When RbOH (space group Cmc21) is calculated with HSE06 hybrid DFT, the calculated smallest valence-to-conduction band separation at the same k-point is 5.46 eV.
We ran HSEsol on hexagonal NaBeSb (space group P-6m2) and found that its calculated smallest valence-to-conduction band separation at the same k-point is 1.91 eV, its ρ is 3.66 g/cm^3 and its E_hull (compound itself excluded from the hull) is 29 meV/atom. Experimentally, NaBeSb (Ni2In type, P63/mmc) has a density of 3.71 g/cm³ (directly measured density).
When orthorhombic B₇C₂N₇ (space group Fmm2) is calculated with GGA-PBE, the calculated smallest valence-to-conduction band separation at the same k-point is 2.65 eV.
We ran HSE06 hybrid DFT on hexagonal BiHg₃Se₄Cl (space group P6₃mc) and found that its calculated smallest valence-to-conduction band separation at the same k-point is 2.11 eV.
When monoclinic AgPS₃ (space group C2/m) is calculated with r²SCANh, the calculated smallest valence-to-conduction band separation at the same k-point is 2.61 eV, the ρ is 3.50 g/cm^3 and the E_hull (compound itself excluded from the hull) is 4 meV/atom.
When orthorhombic BaCuSeF (space group Cmme) is calculated with HSE06 hybrid DFT, the calculated smallest valence-to-conduction band separation at the same k-point is 2.87 eV and the ρ is 5.47 g/cm^3. Experiment gives BaCuSeF (P4/nmm) a band gap of 3.0 eV (298 K, bulk sample, undoped).
When orthorhombic CdPt₃O₆ (space group Cmmm) is calculated with HSE06 hybrid DFT, the calculated smallest valence-to-conduction band separation at the same k-point is 1.25 eV.
We ran r²SCAN+U on triclinic Mn₃CrO₈ (space group P1) and found that its calculated smallest valence-to-conduction band separation at the same k-point is 0.81 eV.
When cubic Ba₂FeAuO₆ (space group Fm-3m) is calculated with r²SCAN+U, the calculated smallest valence-to-conduction band separation at the same k-point is 0.74 eV.
We ran r2SCAN meta-GGA on triclinic Ca₂MnSbO₆ (space group P-1) and found that its calculated smallest valence-to-conduction band separation at the same k-point is 1.34 eV.
We ran HSEsol on tetragonal Mg₃BePo₄ (space group I-42m) and found that its calculated smallest valence-to-conduction band separation at the same k-point is 1.81 eV, its ρ is 5.78 g/cm^3 and its E_hull (compound itself excluded from the hull) is 25 meV/atom.
When CaCu2S2 (space group P-3m1) is calculated with HSE06 hybrid DFT, the calculated smallest valence-to-conduction band separation at the same k-point is 2.48 eV.
When tetragonal ZnInAlTe₄ (space group I-4) is calculated with HSEsol, the calculated smallest valence-to-conduction band separation at the same k-point is 2.17 eV and the ρ is 5.44 g/cm^3.
We ran r²SCANh on tetragonal SrMgTiO₄ (space group I-4) and found that its calculated smallest valence-to-conduction band separation at the same k-point is 6.19 eV, its ρ is 3.54 g/cm^3 and its E_hull (compound itself excluded from the hull) is 203 meV/atom.
When orthorhombic K₂CoH₇ (space group Pmmn) (spin-unpolarized) is calculated with r2SCAN meta-GGA, the calculated smallest valence-to-conduction band separation at the same k-point is 3.10 eV.
When Na3ScCl6 (space group P21/c) is calculated with HSE06 hybrid DFT, the calculated smallest valence-to-conduction band separation at the same k-point is 5.66 eV.
When AgCuO2 (space group C2/m) is calculated with HSE06 hybrid DFT, the calculated smallest valence-to-conduction band separation at the same k-point is 1.88 eV and the ρ is 6.40 g/cm^3.
When half-Heusler HfRhSb (space group F-43m) is calculated with HSE06 hybrid DFT, the calculated smallest valence-to-conduction band separation at the same k-point is 2.19 eV.
We ran HSE06 hybrid DFT on beta-GaS (space group P63/mmc) and found that its calculated smallest valence-to-conduction band separation at the same k-point is 2.76 eV. In the lab, GaS (P63/mmc) shows a smallest direct gap of 3.05 eV (hexagonal).
When orthorhombic Cs₃(NO₂)₂(N₃) (space group Imm2) is calculated with HSE06 hybrid DFT, the calculated smallest valence-to-conduction band separation at the same k-point is 4.48 eV, the ρ is 2.79 g/cm^3 and the E_hull (compound itself excluded from the hull) is 44 meV/atom.
When orthorhombic K₂HfS₃ (space group Cmc2₁) is calculated with HSE06 hybrid DFT, the calculated smallest valence-to-conduction band separation at the same k-point is 2.92 eV.
When InAlSb2 (space group P-4m2) is calculated with HSE06 hybrid DFT, the calculated smallest valence-to-conduction band separation at the same k-point is 1.26 eV.
When SrV4O9 (space group P4/n) is calculated with r²SCAN+U, the calculated smallest valence-to-conduction band separation at the same k-point is 2.34 eV.
We ran r2SCAN meta-GGA on KVBr3 (space group Pnma) and found that its calculated smallest valence-to-conduction band separation at the same k-point is 2.51 eV.